First-principles data

Formula, Symmetry, Method, Result
Sn7Au4Rh3Hf6, R3, r²SCAN, magnetization M 0.00 μB per atom
HgHf, Imma, r²SCAN, theoretical density 14.94 g/cm^3; atomisation energy per atom 3.46 eV atom⁻¹; total density of states (TDOS) at EF 0.65 per eV per atom